First-principles data

Calculations on Na substituting for Ca in a sheet of CaTlBr3 (1 in 6) with DFT-PBEsol (remark: doubtful) yield an electron affinity of 5.84 eV. With DFT-HSE06, we obtain for the (001) facet of ordered In0.5Al0.5Se in C2/c, #15 (7.4 Å film) an electron affinity of 3.33 eV. With GAM, we obtain for the (010) facet of ordered PbCdS1.5Te0.5 in Cm, #8 (6.1 Å film) an electron affinity of 3.12 eV. Calculations on the (010) facet of Zr2CoS4 in Cm, #8 (7.2 Å film) with DFT-r2SCAN yield an electron affinity of 4.23 eV.